First-principles data

Compound, Symmetry, Theory, Result
Y5As4S, I4/m, DFT-r2SCAN, nearest neighbours (Y–As) 2.87 Å; nearest neighbours (Y–S) 2.88 Å
Pu2BaF8, P-1, DFT-r2SCAN, nearest neighbours (Pu–F) 2.32 Å; nearest neighbours (Ba–F) 2.69 Å
AmCs2O4, I4/mmm, DFT-r2SCAN, nearest neighbours (Am–O) 1.87 Å; nearest neighbours (Cs–O) 3.13 Å
Co2Ce2Ge2C, C2/m, DFT-r2SCAN, nearest neighbours (Co–C) 1.77 Å; nearest neighbours (Co–Ge) 2.39 Å; nearest neighbours (Ce–C) 2.67 Å
MoVSi, P-62m, DFT-r2SCAN, nearest neighbours (V–Si) 2.35 Å; nearest neighbours (Mo–Si) 2.59 Å
RhCeAsO, P4/nmm, DFT-r2SCAN, nearest neighbours (Ce–O) 2.35 Å; nearest neighbours (Rh–As) 2.44 Å
K2Co(C2O4)2·6H2O, P21/c, r2SCAN+U+rVV10, nearest neighbours (H–O) 0.97 Å; nearest neighbours (C–O) 1.24 Å; nearest neighbours (Co–O) 2.06 Å; nearest neighbours (K–O) 2.74 Å
TlCsTeSe3, Cmcm, r2SCAN+rVV10, nearest neighbours (Te–Se) 2.50 Å; nearest neighbours (Tl–Se) 3.14 Å; nearest neighbours (Cs–Se) 3.68 Å
NbTa3C, C2/m, DFT-r2SCAN, nearest neighbours (Ta–C) 2.13 Å; nearest neighbours (Ta–Nb) 2.73 Å
C8H12BiCu2I5N4, P-1, r2SCAN+rVV10, nearest neighbours (C–H) 1.09 Å; nearest neighbours (C–N) 1.15 Å; nearest neighbours (Cu–N) 1.93 Å; nearest neighbours (Cu–I) 2.59 Å; nearest neighbours (Bi–I) 2.96 Å
La2Pd4Ge3Si, P-4m2, DFT-r2SCAN, nearest neighbours (Pd–Ge) 2.49 Å; nearest neighbours (Pd–Si) 2.49 Å; nearest neighbours (La–Ge) 3.29 Å
MgSc2Si2, P4/mbm, DFT-r2SCAN, nearest neighbours (Si–Si) 2.34 Å; nearest neighbours (Mg–Si) 2.74 Å; nearest neighbours (Sc–Si) 2.78 Å
GaZn6Mn, Amm2, DFT-r2SCAN, nearest neighbours (Mn–Ga) 2.68 Å; nearest neighbours (Zn–Zn) 2.69 Å
Sc2GeAs, Cmcm, DFT-r2SCAN, nearest neighbours (Sc–As) 2.62 Å; nearest neighbours (Ge–Ge) 2.67 Å
Mo2O13P3, P-1, r2SCAN+U, nearest neighbours (P–O) 1.49 Å; nearest neighbours (Mo–O) 1.66 Å
ErMn2, P63/mmc, DFT-r2SCAN, nearest neighbours (Mn–Mn) 2.72 Å; nearest neighbours (Er–Mn) 3.21 Å
AuPdTa6, Pm-3, DFT-r2SCAN, nearest neighbours (Ta–Ta) 2.58 Å; nearest neighbours (Ta–Au) 2.90 Å; nearest neighbours (Ta–Pd) 2.90 Å
Tc2La2Cl, P63/mmc, r2SCAN+rVV10, nearest neighbours (Tc–Tc) 2.46 Å; nearest neighbours (La–Tc) 2.97 Å; nearest neighbours (La–Cl) 3.24 Å
Al3Cr4Ti2C3, C2/c, DFT-r2SCAN, nearest neighbours (Cr–C) 1.97 Å; nearest neighbours (Ti–C) 2.11 Å; nearest neighbours (Cr–Al) 2.69 Å
RbVOCl4, C2, r2SCAN+rVV10, nearest neighbours (V–O) 1.57 Å; nearest neighbours (V–Cl) 2.25 Å; nearest neighbours (Rb–Cl) 3.30 Å
Ir3RuNi, P21/m, DFT-r2SCAN, nearest neighbours (Ni–Ru) 2.62 Å; nearest neighbours (Ru–Ir) 2.62 Å
Al3La2Si2, C2/m, DFT-r2SCAN, nearest neighbours (Si–Si) 2.42 Å; nearest neighbours (Al–Si) 2.70 Å; nearest neighbours (La–Si) 3.08 Å
AmLiFrO3, Cmcm, DFT-r2SCAN, nearest neighbours (Li–O) 1.93 Å; nearest neighbours (Am–O) 2.25 Å; nearest neighbours (Fr–O) 3.25 Å
WMn2, P63/mmc, DFT-r2SCAN, nearest neighbours (Mn–Mn) 2.32 Å; nearest neighbours (W–W) 2.79 Å